Computed values

Q: What does rSCAN give for HfO$_4$Ti in I-4m2, no. 119 (+1.5% shear strain between [110] and [001]) (remark: doubtful: the cells may differ in a second way, such as a distortion that only some of them made, so their differences needn't come from the stated change)?
A: The mean electron effective mass is 1.05 m_e.

Task: estimate the DFT-PBE result for KLuS$_2$ in R-3m, no. 166.
Answer: mean electron effective mass 0.54 m_e

Q: What does DFT-PBE give for Al1 Ga1 In2 P4 in P$\bar{4}$m2, #115?
A: The mean electron effective mass is 0.10 m_e.

Task: estimate the DFT-PBEsol result for O$_6$ScSr$_2$Ta in P4/mmm, no. 123 (remark: doubtful).
Answer: mean electron effective mass 0.43 m_e

Q: What does vdW-DF give for GaO$_6$Sc$_3$ in R3, no. 146 (-3% biaxial strain in the (11-20) plane)?
A: The mean electron effective mass is 1.94 m_e.

Q: What does DFT-PBEsol give for HfO$_8$Ti$_3$ in Cm, no. 8?
A: The mean electron effective mass is 0.76 m_e.

Task: estimate the GFN1-xTB (tight binding) result for GeN$_4$Si$_2$ in P2$_1$/m, no. 11 (+2% uniaxial strain along [010], other dimensions held).
Answer: mean electron effective mass 0.97 m_e

Q: What does rev-vdW-DF2 give for beta-Br$_4$Ge (at 1 GPa)?
A: The mean electron effective mass is 0.69 m_e.

Experimentally, GaP (F-43m) has an electron mass of 0.25 m_e (n-type, cyclotron mass, B along [100], pulsed-field cyclotron resonance).
Q: What does PBE+D4 give for GaP in R-3m, no. 166 (+0.5% biaxial strain in the (11-20) plane) (remark: doubtful)?
A: The mean electron effective mass is 0.27 m_e.

Task: estimate the DFT-r2SCAN result for AlBa$_2$O$_6$Ta in P4/mmm, no. 123 (remark: doubtful).
Answer: mean electron effective mass 0.44 m_e

Q: What does LAK give for Al$_2$LaO$_6$Sc in R32, no. 155 (remark: doubtful)?
A: The mean electron effective mass is 2.23 m_e.

Q: What does DFT-PBEsol give for As$_3$CsHgO$_6$ in R3, no. 146 (+2% biaxial strain in the (0001) plane, other dimensions held) (remark: doubtful)?
A: The mean electron effective mass is 1.17 m_e.

Q: What does DFT-PBEsol give for ScIn2AlO6 in P-6m2 (on the lattice of ScGa2AlO6)?
A: The mean electron effective mass is 0.31 m_e.

Task: estimate the DFT-PBE result for C$_5$Si$_4$Sn in P3m1, no. 156.
Answer: mean electron effective mass 0.35 m_e

Q: What does GLLB-SC give for SSeZn$_2$ in P3m1, no. 156?
A: The mean electron effective mass is 0.16 m_e.

Q: What does PBEsol+D3 give for In3GaSe4 in P3m1 (remark: doubtful: the gap is so narrow that the bands may be inverted)?
A: The mean electron effective mass is 0.06 m_e.